GaInO₄Zn in P2/m, No. 10, substitutional Ag on the Ga site, Ga and Zn ordered in rows, charge -1, spin 1/2, about Cs symmetry, nucleus: O with 1 Ga at 1.90 Å, 2 Zn at 2.02 Å and 1 Ag at 2.15 Å, 2.15 Å from the atom with the most spin | DD-PBE0 on HSE06 geometries (remark: the sign means little, as η is near 1) | quadrupole coupling eQVzz/h of ¹⁷O 1.52 MHz
P21/c-HfO₂, epitaxially strained to the (001) plane of the polar phase at -3% biaxial strain, in its own lowest-energy orientation | DFT (LDA) (remark: not checked against measurements) | shortest edge of the pseudocubic cell 4.828 Å | middle edge of the pseudocubic cell 5.027 Å | longest edge of the pseudocubic cell 5.338 Å
a-SiO₂ with an OH site density of 4.1 sites/nm², reaction [C4H10O3P]* + Ru(chd)(CO)3 → [C4H10O3P]Ru(chd)(CO)2* + CO (Ru(chd)(CO)3 = tricarbonyl(1,3-cyclohexadiene)ruthenium) at a full inhibitor layer of butylphosphonic acid (bound by BuPO3H2 + OH* → PC4H10O3* + H2O; 3.4 per nm²), surface cell area 1.45 nm² | r2SCAN+rVV10 (remark: not checked against measurements; from a constrained structure, not a true saddle; one patch of a glass that a learned potential made; the slab has a lower form) | transition-state energy (relative to the separated reactants) 1.04 eV | activation barrier (from the adsorbed state) 1.80 eV